With transition-state theory on HSE06-D3(BJ)//r²SCAN+rVV10, we obtain for the reaction O-Co(C5H5)* + H2S → O-Co(SH)* + CpH (co-reactant's ligand exchange; following O-H* + CoCp2 → O-Co(C5H5)* + CpH; the grafted Co is bonded to one O and one OH of the surface) on α-cristobalite SiO2(101) with 4.9 single silanols per nm² (1.63 nm² cell) (remark: r2SCAN+rVV10 missed its lab check on barriers; a higher saddle may lie on the way; a spin crossing wasn't calculated; its electronic state is in doubt; the reference surface isn't in its lowest form) a log10(rate/s⁻¹) per free site from the gas at 1 Torr, 100 °C of -1.4, a log10(rate/s⁻¹) per free site from the gas at 1 Torr, 200 °C of -0.9, a log10(rate/s⁻¹) per free site from the gas at 1 Torr, 300 °C of -0.5 and a log10(rate/s⁻¹) per free site from the gas at 1 Torr, 400 °C of -0.2.